Within r2SCAN, CoZnO2 [P3m1] (remark: not the ground state) is found to have a largest on-site spin moment of 2.604 Bohr magnetons.

Within CHGNet 0.3.0 (machine-learned potential), SiCO4 [P2] ((010) plane strained biaxially by -1.2%) is found to have an E_strained − E_unstrained of 2.043 meV per atom and an avg. in-plane stress (+ = tension) of -2.577 GPa.

Within PBE+D3(BJ), Bi3TeSe2 [P-3m1] is found to have a cell volume per atom of 30.4 Å³ per atom.

Within WC, matlockite (PbFCl) [P4/nmm] ((001) plane strained biaxially by -3%) is found to have an average electron effective mass of 0.47 m₀.